Calculated properties

substitutional Ir impurity at a lattice site 4.4 Å beneath the (10-11) surface of Ru by rev-vdW-DF2 → height of Ir relative to the top atomic plane of the clean surface -4.37 angstrom, Ir offset from the lattice site 0.01 angstrom, d<sub>min</sub>(Ir–Ru) 2.65 angstrom, atoms-in-molecules (AIM) charge of iridium -0.36 e, largest atomic displacement in the host lattice 0.02 angstrom
a-InGaZnO (In:Ga:Zn = 2:1:3), O atom (bonded to 1 In, 1 Ga and 2 Zn; 3.61 Å from the defect) at interstitial H (charge -1; as H on metal; nearest metals In at 1.8 Å, Zn at 2.4 Å, Zn at 2.5 Å, In at 2.8 Å and Zn at 3.0 Å) by HSE06 on r2SCAN geometries (remark: such values missed their lab check; a learned potential made the glass; usually not the lowest form at this charge) → ¹⁷O QCC (C_Q) -2.98 MHz
vanadium(III) nitride (VN) (space group P-6m2, No. 187), F<sub>i</sub> diffusion, on the way F takes a site of N and pushes that atom out, in the fastest direction, nearly isotropic, under 1 bar of F2, as if the solution stayed dilute and no compound formed by PBEsol + harmonic transition-state theory on rescaled r2SCAN geometries and vibrations (remark: not checked against measurements; a lower path may have been missed) → common logarithm of the permeability coefficient in atoms per metre per second at 100 °C -65.9, common logarithm of the permeability coefficient in atoms per metre per second at 400 °C -28.3, common logarithm of the permeability coefficient in atoms per metre per second at 800 °C -10.9
regular C-C bond with added H and OH near the interface of SiO2 on the polar faces of 4H-SiC (model 4), 1.1 Å into the 4H-SiC from interface 1, the Si face, (0001), of 4H-SiC against SiO2 by HISS (remark: one site in one model; a lower structure may be missing; the defect moves or rebonds away from this site; its depth differs with its charge; the same calculation in HSE06 missed its lab check) → +1/0 trap level above the valence band edge of 4H-SiC 1.18 eV
Ge dangling bond back-bonded to three Ge atoms near the SiO<sub>2</sub>/Ge(001) interface, 0.7 Å into the Ge from interface 1, total charge 0, reaction: Ge• + HCl → Ge-Cl + H by LC-ωPBE (remark: one path at one site in one model; the released atom ends up bonded, not free; an end point may not be fully relaxed; the reactants have a lower arrangement; not checked against measurements) → energy change of the reaction (products minus reactants) 0.09 eV
alpha-quartz GeO2 (space group P3121), Al on Ge's site, charge 0, spin 1/2, about C1 symmetry by HSE (remark: HSE06, which gave the structure, may spread the hole too far) → total aluminum spin population -0.01 electrons, total germanium spin population -0.01 electrons, total oxygen spin population 1.02 electrons
solid Fe(C10H12O)(CO)3 (C10H12O has SMILES CC(=O)C=CC1=CCCC=C1), molecular crystal, space group P21/c, 4 formula units per primitive cell by rev-vdW-DF2 (remark: this method missed its lab check on differences between like compounds) → ZPE correction to the sublimation energy -4.5 kJ/mol
the gas-phase abstraction GeCl2 + GeH3 → GeCl + GeH3Cl by PW6B95-D3(BJ) on a saddle from the learned potential OrbMol-v2 (remark: not checked against measurements; DFT didn't confirm this saddle) → saddle-point electronic energy relative to the reactant asymptote on the doublet potential energy surface -19.4 kJ/mol
diffusion of the pair of substitutional B and a vacancy on Si sites along the coincidence interface of C54 TiSi2(001) with Si-terminated 3C-SiC(111), matched at 3:7 surface cells, rotated by 10.7°, SiC strained by 1.6% and 1%, with a the shortest axis and c the longest by GGA-PBEsol (remark: the same calculation in r2SCAN missed its lab check; an idealized interface) → E<sub>segr</sub> vs the same defect in bulk TiSi<sub>2</sub> (<0 = bound) -2.65 eV
Si-Si cleavage by HF<sub>2</sub>⁻(aq) in silicon modeled as the SiF<sub>3</sub>-SiF<sub>3</sub> cluster, 3 further explicit waters, etchant at 1 mol/L, associative path by ωB97M-V/C-PCM//B3LYP-D4 (remark: this method missed its lab check) → ΔG<sub>RC</sub> relative to isolated reactants (T = 25 °C) -22.3 kJ/mol, relative free energy ΔG of the adduct IM1 at 25 °C (separated reactants taken as zero) -55.0 kJ/mol, ΔG(TS2) vs. separated reactants (Si–F formation, 2 H transfers, 25 °C) -54.3 kJ/mol, ΔG(separated reactants → adduct Int2) at 25 °C -66.4 kJ/mol, G(TS3) − G(separated reactants), Si–Si breaks, 25 °C -33.5 kJ/mol, ΔG(INT3) vs. separated reactants (bond broken, new group on the center, 25 °C) -46.4 kJ/mol
aqueous cleavage of the Si-B bond of SiF3-BH3⁻ (a cluster model of boron-doped silicon) by F⁻, 3 further explicit waters, etchant at 1 mol/L, associative path by ωB97M-V/SMD//B3LYP-D4 (remark: this method missed its lab check; continuum solvation is poor at so high a charge) → ΔG<sub>RC</sub> relative to isolated reactants (T = 25 °C) 41.8 kJ/mol, Gibbs free energy of the first transition state (Si-O bond formation and H transfer) relative to the separated reactants at 25 °C 97.1 kJ/mol, relative free energy ΔG of the adduct IM1 at 25 °C (separated reactants taken as zero) 88.6 kJ/mol, Gibbs free energy change from the isolated reactants to the second transition state (hydrogen transfer) at 25 °C 138.8 kJ/mol, ΔG(separated reactants → adduct Int2) at 25 °C 21.1 kJ/mol, Gibbs energy of the third transition state relative to the separated reactants (Si-F forms and Si-B breaks, 25 °C) 66.6 kJ/mol
decomposition of surface-bound MoOCl<sub>4</sub> to surface-bound MoCl<sub>4</sub> and O on Mo(110) with 14.3 coadsorbed Al atoms per nm², 1.12 nm² cell by rev-vdW-DF2 (remark: this method missed its lab check on clean surfaces' barriers; it may split as it lands; the saddle has no imaginary mode on a rigid slab) → E<sub>a</sub> from the adsorbed reactant 0.38 eV